crystal  space group  case  method  remark  result
rhombohedral Pb2ZrTiO6  #160  Bi dopant on a Pb site, Wyckoff 3a site, 9-fold coordinated by O, mean neighbour distance 2.77 Å  HSE06  this charge state isn't settled  nearest-neighbour Bi–O distance, charge state -1 2.24 Å; off-centre displacement of the Bi atom at charge -1 0.28 Å
orthorhombic ordered Hf0.5Zr0.5O2  #65  Bi dopant on a Zr site  DD-RSH-CAM  -  nearest-neighbour Bi–O distance, charge state +1 2.07 Å; off-centre displacement of the Bi atom at charge +1 0.00 Å; nearest-neighbour Bi–O distance, charge state -1 2.26 Å; off-centre displacement of the Bi atom at charge -1 0.00 Å
β-Ga2O3  C2/m  Bi on Ga's site, on the 4i site with 6 O neighbours at a mean 2.00 Å  DD-RSH-CAM  -  nearest-neighbour Bi–O distance, charge state +2 2.03 Å; off-centre displacement of the Bi atom at charge +2 0.01 Å; nearest-neighbour Bi–O distance, charge state 0 2.22 Å; off-centre displacement of the Bi atom at charge 0 0.15 Å
orthorhombic ZrO2  #29  Bi dopant on a Zr site  r2SCAN  -  nearest-neighbour Bi–O distance, charge state +1 2.07 Å; off-centre displacement of the Bi atom at charge +1 0.05 Å
zircon-type ZrSiO4  -  Bi dopant on a Zr site  DD-RSH-CAM  -  nearest-neighbour Bi–O distance, charge state +1 2.13 Å; off-centre displacement of the Bi atom at charge +1 0.00 Å; nearest-neighbour Bi–O distance, charge state 0 2.21 Å; off-centre displacement of the Bi atom at charge 0 0.00 Å; nearest-neighbour Bi–O distance, charge state -1 2.29 Å; off-centre displacement of the Bi atom at charge -1 0.00 Å
tetragonal HfSiO4  #141  Bi dopant on a Hf site  DD-RSH-CAM  -  nearest-neighbour Bi–O distance, charge state +1 2.11 Å; off-centre displacement of the Bi atom at charge +1 0.00 Å; nearest-neighbour Bi–O distance, charge state 0 2.20 Å; off-centre displacement of the Bi atom at charge 0 0.00 Å; nearest-neighbour Bi–O distance, charge state -1 2.27 Å; off-centre displacement of the Bi atom at charge -1 0.00 Å
rhombohedral ZnInGaO4  #160  Bi dopant on a Ga site  DD-RSH-CAM  -  nearest-neighbour Bi–O distance, charge state +2 2.00 Å; off-centre displacement of the Bi atom at charge +2 0.02 Å; nearest-neighbour Bi–O distance, charge state +1 2.09 Å; off-centre displacement of the Bi atom at charge +1 0.03 Å; nearest-neighbour Bi–O distance, charge state 0 2.17 Å; off-centre displacement of the Bi atom at charge 0 0.05 Å
HfO2  Pca21  Bi on Hf's site  r2SCAN  -  nearest-neighbour Bi–O distance, charge state +1 2.08 Å; off-centre displacement of the Bi atom at charge +1 0.04 Å
sinoite (Si2ON2)  -  Bi dopant on a Si site  DD-RSH-CAM  -  nearest-neighbour Bi–O distance, charge state -4 2.50 Å; off-centre displacement of the Bi atom at charge -4 1.50 Å; nearest-neighbour Bi–O distance, charge state -5 2.28 Å; off-centre displacement of the Bi atom at charge -5 1.71 Å